DFT-r2SCAN predicts that orthorhombic MoBe(130) (space group Cmcm, no. 63) has a surface energy of 3.47 J/m².